First-principles data

We ran r2SCAN on Ge4 N1 P15 Si4 Zn8 (12-1) [P1] and found that its surface energy is 0.9 J/m².
When Al1 U2 (310) [C2/m] is calculated with r2SCAN, the surface energy is 1.5 J/m².
When Ge3 Mn10 Si3 (11-22) [P-62m] is calculated with r2SCAN, the surface energy is 1.5 J/m².
When Br3 Pb1 Rb1 (021) [Cmcm] is calculated with r2SCAN+rVV10, the surface energy is 0.3 J/m².
When O1 Te1 Zr1 (001) [P4/nmm] is calculated with r2SCAN+rVV10, the surface energy is 0.2 J/m².
We ran r2SCAN on Ba1 Ge7 N10 (010) [Pc] and found that its surface energy is 1.7 J/m².
We ran r2SCAN on H48 Mn8 Na7 Pd1 Sr8 (1-10) [P1] (remark: may be polar) and found that its surface energy is 0.4 J/m².
We ran r2SCAN on As1 Be8 Cd8 Ge16 P31 (10-2) [P1] (remark: may be polar) and found that its surface energy is 0.9 J/m².
When Ag1 Ga1 S3 Zn1 (110) [I-42d] is calculated with r2SCAN, the surface energy is 0.5 J/m².
When Al3 Cu1 Er3 Ge2 (21-30) [P-62m] is calculated with r2SCAN, the surface energy is 1.3 J/m².
When O6 Rh1 Sc3 (11-23) [R-3] is calculated with r2SCAN (remark: may be polar), the surface energy is 1.6 J/m².
When the (116) surface of SmCo2Si2 [I4/mmm] (no spin) is calculated with PBEsol, the surface energy is 2.0 J/m².
When the (011) surface of Mg3Mn4Si4 [Immm] is calculated with r2SCAN, the surface energy is 1.3 J/m².
We ran r2SCAN on Ca1 Cu3 Mn1 O12 Ru3 (11-20) [R-3] and found that its surface energy is 1.5 J/m².
We ran r2SCAN on L1₁-ordered PtCu (0001) and found that its surface energy is 1.7 J/m².
We ran r2SCAN on the (112) surface of ErIrP [I41md] and found that its surface energy is 1.4 J/m².
When Hf2 Si2 Zr1 (310) [P4/mbm] is calculated with r2SCAN, the surface energy is 2.2 J/m².
We ran r2SCAN on Ga1 Mn6 V5 (123) [Immm] and found that its surface energy is 2.0 J/m².
When Bi1 Ga1 O3 (01-11) [R3m] is calculated with r2SCAN, the surface energy is 1.0 J/m².
When Ga1 Pt1 Zr1 (11-22) [P-62c] is calculated with r2SCAN, the surface energy is 1.7 J/m².
We ran r2SCAN on the (20-21) surface of LaNi3Cu2 [P6/mmm] (no spin) and found that its surface energy is 1.7 J/m².
When the (110) surface of CaNi6Zn6 [Immm] (no spin) is calculated with r2SCAN, the surface energy is 1.5 J/m².
We ran r2SCAN on the (11-1) surface of Mn3Pd7 [C2/m] and found that its surface energy is 1.8 J/m².
We ran r2SCAN on In3 Te2 (01-18) [R-3m] and found that its surface energy is 0.2 J/m².